First-principles data

| crystal | space group | method | ionization potential (semilocal DFT) [eV] | E$_{vac}$ − E$_{CBM}$ (semilocal DFT) [eV] |
|---|---|---|---|---|
| CdAlBr$_3$Cl(001) surface | P$\bar{1}$ | r2SCAN+rVV10 | 6.37 | 3.23 |
| Ba$_3$In$_2$O$_5$Cl$_2$(001) surface | I4/mmm | r2SCAN+rVV10 | 5.61 | 3.37 |